Calculated properties

Yb2O2S [P-3m1] by PBEsol+U => static dielectric constant 14.4
downeyite (SeO2) by r2SCAN+rVV10 and r2SCAN => wavenumber ν̃ of the most intense IR line 504 cm-1, absolute infrared intensity of the most intense band 581 km/mol, infrared intensity sum 2320 km/mol, highest infrared-active longitudinal optical mode frequency 945 cm-1
Al6C3N2 [R-3m] by r2SCAN => direction-averaged coefficient of linear thermal expansion (CLTE) at 300 K 4.7 ×10⁻⁶ K⁻¹, mean coefficient of linear thermal expansion from 300 to 1000 K 6.5 ×10⁻⁶ K⁻¹, direction-averaged linear thermal expansivity at 300 K from a full quasi-harmonic calculation 4.7 ×10⁻⁶ K⁻¹, Gruneisen constant at 300 K 1.00, thermal pressure coefficient at 300 K 2.4 MPa/K, ZPE-induced relative change in equilibrium volume 0.85 % of volume
Zr3O3N2 [Cm] by r2SCAN (remark: signs depend on the cell's orientation) => r23 (ionic) -1.87 pm/V, r53 (ionic) 1.29 pm/V, r31 (ionic) 0.68 pm/V, r62 (ionic) -0.90 pm/V, r11 (ionic) -0.90 pm/V, r42 (ionic) -0.88 pm/V
luzonite-type In0.75Ga0.25As [P-43m], mobile holes (h⁺) by r2SCAN + SOC (remark: The undoped crystal's own electrons and holes change the coefficient by 10 μV/K or more up to 10¹⁸ per cm³ at 300 K, up to 10¹⁹ at 600 K and up to 10¹⁹ at 900 K, and the second set's often at heavier doping and lower temperature too. Those values, of which some even have their sign reversed, hang on the gap, and on giving electrons and holes the same relaxation time. r2SCAN usually makes a gap too narrow. HSE06 gives these bands a gap of 0.48 eV) => S (300 K, doping 1e+18 cm⁻³) 433 μV/K, S (300 K, doping 1e+19 cm⁻³) 264 μV/K, S (300 K, doping 1e+20 cm⁻³) 109 μV/K, S (300 K, doping 1e+21 cm⁻³) 42 μV/K
ScNbCo2Bi2 [Pmn2_1], at 300 kelvin by r2SCAN => phonon thermal conductivity (κph) 11 W/m·K, kL (no isotope scattering) 11 W/m·K, phonon thermal conductivity κph in grains of size 100 nm 6.3 W/m·K, lattice component of thermal diffusivity 5.4 mm²/s, ρc_v 2.05 MJ/(m³ K), heat-capacity-weighted anharmonic linewidth (% of frequency) 0.53
BaEr2NiO5 [Immm] by r2SCAN+U and HSE06 => wavenumber ν̃ of the most intense IR line 317 cm-1, absolute infrared intensity of the most intense band 1635 km/mol, infrared intensity sum 6237 km/mol, highest infrared-active longitudinal optical mode frequency 827 cm-1
LaS2 [Pnma] by HSE06 => ε∞ 6.94, RI 2.63, linear birefringence 0.183, sub-bandgap reflectance 0.202, electronic contribution to the polarizability 11.1 Å³ per formula unit